First-principles data

LAK + Boltzmann transport with a constant mean free path gives hafnium diphosphide [No. 62] (r2SCAN structure, axes b < a < c) (remark: the same calculation in r2SCAN missed its lab check; the mean Hall coefficient's sign depends on the scattering that is assumed; so anisotropic that a polycrystal's value can lie far from the mean) a low-field Hall coefficient R$_{0}$ for H ∥ a at T = 295 K of 34.4 ×10⁻¹⁰ m³/C, an ordinary Hall coefficient R$_{0}$ at 295 K in a weak field parallel to b (negative for electron-like carriers) of -30.9 ×10⁻¹⁰ m³/C, an ordinary Hall coefficient R$_{0}$ in the low-field limit (T = 295 K, H ∥ c, negative for electrons) of 11.8 ×10⁻¹⁰ m³/C and an ordinary Hall coefficient R$_{0}$ in the weak-field limit at 295 K, averaged over directions (negative for electron-like carriers) of 5.09 ×10⁻¹⁰ m³/C.

ωB97M-V//ωB97X-D3(BJ) predicts that gaseous BMe(OSiMe3) (name: methyl(trimethylsiloxo)boron) (remark: not checked against measurements) has an adiabatic electron affinity including structural rearrangement of the anion of 1.24 eV.

harmonic transition-state theory on RPBE//rev-vdW-DF2 predicts that the reaction HF* → F* + H* on Ir(211) precovered with 14.6 F per nm² (1.09 nm² cell) (remark: the layer has a lower arrangement that the search missed; the layer rearranges into a higher form than its reference, and a lower one may exist; only an estimate, as no saddle converged) has a log10 of the reactive sticking probability at 300 °C, assuming no blocking by the layer of -21.0.

ωB97M-V/SMD//B3LYP-D4 predicts that the aqueous scission of the silicon–nitrogen bond in Si(CH$_{3}$)$_{2}$(NH$_{2}$)-NHSiH$_{3}$ (a molecular model for SiCN) by HF in the presence of H$_{3}$O⁺ (3 further explicit waters, etchant at 1 mol/L, its parts already together, associative path) (remark: this method missed its lab check) has a relative electronic energy of the product complex (separated reactants set to zero) of -183.6 kJ/mol.

transition-state theory on r²SCAN+rVV10 (no better than guessing on published processes) gives the initial uptake of tetrakis(dimethylamido)hafnium after the inhibitor 1,2,4-triazole (100 Pa; a layer with a one-molecule gap in each cell wherever it stays) on bare W(110) vs. a-HfO$_{2}$ (6.7 OH/nm²) (precursor at 10 Pa) (remark: this method missed its lab check on sticking probabilities; first steps on ideal surfaces, not a film's selectivity; one patch of a glass that a learned potential made; the limits are for a further step that takes 1 s or no time; this approach missed its lab check on selectivity; uptake on W(110) may be too high) a lower bound on log10 of the ratio of uptake rates, W(110) to HfO$_{2}$, at 150 °C of 0.0 and an upper limit of log10 of the uptake rate on W(110) over that on HfO$_{2}$ at 150 °C of 3.2.

RPBE on r²SCAN geometries gives the Fe$_{Al}$ defect in copper dialuminide [No. 140] (rich limits set by the pure elements or spontaneous vacancies, ignoring other compounds) (remark: not checked against measurements) a dissolution energy of Fe from bulk Fe (Cu-rich) of 0.59 eV and a dissolution energy of Fe from bulk Fe (Al-rich) of 0.82 eV.

RPBE gives Ge dangling bond back-bonded to two Ge and one O near the GeO$_{2}$/Ge(001) interface (0.9 Å into the Ge from interface 1, total charge 0, reaction: Ge-H → bare Ge + H on a nearby anion) (remark: one path at one site in one model; not checked against measurements) a barrier for the forward reaction of 0.64 eV, an activation energy of the reverse reaction of 0.09 eV and a reaction energy ΔE$_{r}$ (E$_{FS}$ − E$_{IS}$) of 0.55 eV.

ωB97M(2) with measured sublimation enthalpies gives the reaction Ru(CH3)Cp(CO)2(g) + 7 O2(g) → Ru(s) + 8 CO2(g) + 4 H2(g) (remark: the same calculation in ωB97M-V missed its lab check) a reaction enthalpy at 298 K of -29.68 eV.